Simulation summary

Formula & System & Functional & Remark & Relative contribution of the named vibration to the band [%] \\
\hline
(101̄0) surface of β-Si₃N₄ bearing 4.5 NH₂ and 4.5 NH per square nanometer & band of the rock of CH3 bonded to N (the highest in wavenumber of 3 such; 3 modes per cell) at the reacting site after the step N-H* + Hf(NMe2)4 → N-Hf(NMe2)3* + HNMe2, cell covering 1.3 square nanometres & r²SCAN+rVV10 & the product may have lower forms & 69 \\
amorphous SiO2 with 4.1 OH per nm² & band of the twist of CH2 bonded to C and Si (mixed with the rock of CH3 bonded to C; one mode per cell) at the reacting site before the step O-H* + O-Si(nPr)Cl2* → (O)2Si(nPr)Cl* + HCl (earlier: Si(nPr)Cl3 binds at O-H and loses Cl as HCl), 1.5 nm² cell & r²SCAN+rVV10 & one small patch, and a learned potential made the glass & 41 \\